{"compound": "vapor-phase abstraction reaction of SiH(CH3)3 with bromine atoms producing SiH(CH2)(CH3)2 and HBr", "method": "CCSD(T)//ωB97X-D3(BJ)", "ΔH of reaction at 298 K [kJ mol⁻¹]": 57.0}
{"compound": "gas-phase formation of In(CH3)3 and Al(CH3)2F from In(CH3)2F and Al(CH3)3 via ligand exchange", "method": "ωB97M-V//ωB97X-D3(BJ)", "remark": "not checked against measurements", "ΔH of reaction at 298 K [kJ mol⁻¹]": -82.0, "molar Gibbs energy change on reaction at 100 °C and a pressure of 1 bar [kJ mol⁻¹]": -86.9, "molar Gibbs energy change on reaction at 200 °C and a pressure of 1 bar [kJ mol⁻¹]": -88.1, "molar Gibbs energy change on reaction at 300 °C and a pressure of 1 bar [kJ mol⁻¹]": -89.4, "molar Gibbs energy change on reaction at 400 °C and a pressure of 1 bar [kJ mol⁻¹]": -90.5}